With PBEsol on r2SCAN geometries, we obtain for Y solute in HfC (Fm-3m) (rich limits set by the pure elements or spontaneous vacancies, ignoring other compounds) (remark: the same calculation in r2SCAN missed its lab check; this route is in doubt) a Q (V_Hf mechanism, equilibrium, Hf-rich, from the most stable site) of 12.59 eV and an equilibrium E_a for Hf-vacancy-assisted diffusion from the ground-state site, C-rich of 11.37 eV.